DFT results

[LDA] In2Cu3Pd2 in #12, fixed Pd2Au3In2 cell: density of states within about 0.2 eV of the Fermi energy = 0.329 states/eV per atom
[r2SCAN] AlAg2 in #65: density of states within about 0.2 eV of the Fermi energy = 0.245 states/eV per atom
[WC] Al6CuIr in #187: density of states within about 0.2 eV of the Fermi energy = 0.333 states/eV per atom
[r2SCAN] GaNiTa in #63, -3% biaxial strain in (010), no Poisson relaxation: density of states within about 0.2 eV of the Fermi energy = 0.387 states/eV per atom, ⟨σ∥⟩ (tension positive) = -14.30 GPa
[r2SCAN] Sb4AlN3As2 in #8: density of states within about 0.2 eV of the Fermi energy = 0.124 states/eV per atom
[optB86b-vdW] MgCa2GeN in #123: density of states within about 0.2 eV of the Fermi energy = 0.474 states/eV per atom
[v2-sregTM] Pt2VSe3Te3 in #156: density of states within about 0.2 eV of the Fermi energy = 0.429 states/eV per atom, spin polarisation of the electronic states near the Fermi level = 60.72 %, largest on-site spin moment = 1.762 μ_B
[PBEsol] MoNb2HfC4 in #12, -1.5% [001] uniaxial strain: density of states within about 0.2 eV of the Fermi energy = 0.410 states/eV per atom, strain energy = 3.485 meV atom⁻¹, tension-positive uniaxial stress = -6.678 GPa
[SOGGA] Hf6NiGa2 in P-62m: density of states within about 0.2 eV of the Fermi energy = 1.015 states/eV per atom
[PBEsol] Sn3FeSr in #107: density of states within about 0.2 eV of the Fermi energy = 0.704 states/eV per atom, spin polarisation of the electronic states near the Fermi level = -46.50 %, largest on-site spin moment = 1.421 μ_B
[TPSS] NbSi2O6 in #162: density of states within about 0.2 eV of the Fermi energy = 0.611 states/eV per atom
[WC] Nb2AlC MAX phase in P63/mmc: density of states within about 0.2 eV of the Fermi energy = 0.402 states/eV per atom
[HSE06] HfTi3CN3 in #123, uniaxial ε_[110] = +4.5%, ε⊥ = 0: density of states within about 0.2 eV of the Fermi energy = 0.303 states/eV per atom, strain energy = 34.31 meV atom⁻¹, tension-positive uniaxial stress = 22.95 GPa
[HSE06] Sc2SiO in R-3m: density of states within about 0.2 eV of the Fermi energy = 0.420 states/eV per atom, ⟨vF⟩ = 5.091 10⁵ m/s
[PBEsol] Cu3Pt2Co in #47: density of states within about 0.2 eV of the Fermi energy = 0.722 states/eV per atom, spin polarisation of the electronic states near the Fermi level = -47.22 %, VRH shear modulus G = 79.89 GPa, Hill Young's modulus EH = 212.9 GPa, largest on-site spin moment = 1.852 μ_B, orbital moment m_orb of the most strongly magnetic element = 0.023 μ_B
[vdW-DF-C09] Hf4MgC2As in P-6m2: density of states within about 0.2 eV of the Fermi energy = 0.598 states/eV per atom
[PBEsol] Zr2SiC in #194: density of states within about 0.2 eV of the Fermi energy = 0.345 states/eV per atom
[optB88-vdW] TaTiVGe3 in #44, at p = 5 GPa: density of states within about 0.2 eV of the Fermi energy = 0.820 states/eV per atom
[rMS-RPBEl] CoHoC in #131, at p = 2.5 GPa: density of states within about 0.2 eV of the Fermi energy = 1.733 states/eV per atom, spin polarisation of the electronic states near the Fermi level = -82.03 %, largest on-site spin moment = 3.685 μ_B
[r2SCAN+SOC] CuPtSr2 in #194: density of states within about 0.2 eV of the Fermi energy = 0.669 states/eV per atom
[HSE06] ErLa2O4Cl in P4/mmm (remark: not the ground state; doubtful: the run may have ended in a false, metastable or unconverged electronic or spin state): density of states within about 0.2 eV of the Fermi energy = 0.509 states/eV per atom, spin polarisation of the electronic states near the Fermi level = -100 %
[HSE06] CoNbNO in #129: density of states within about 0.2 eV of the Fermi energy = 0.164 states/eV per atom
[LDA] Bi2STeH2 in P-3m1: density of states within about 0.2 eV of the Fermi energy = 0.098 states/eV per atom
[WC] ordered Ti0.25Zr0.75Co in #47: density of states within about 0.2 eV of the Fermi energy = 1.088 states/eV per atom